{"formula": "GeTeSe", "sg": "Pmm2", "xc": "r2SCAN+rVV10", "Fermi-level DOS projected onto Ge 4s orbitals (per eV per Ge atom)": 0.11, "Fermi-level DOS projected onto Ge 4p orbitals (per eV per Ge atom)": 0.050, "Fermi-level DOS projected onto Te 5s orbitals (per eV per Te atom)": 0.005, "Fermi-level DOS projected onto Te 5p orbitals (per eV per Te atom)": 0.50, "Fermi-level DOS projected onto Se 4p orbitals (per eV per Se atom)": 0.14}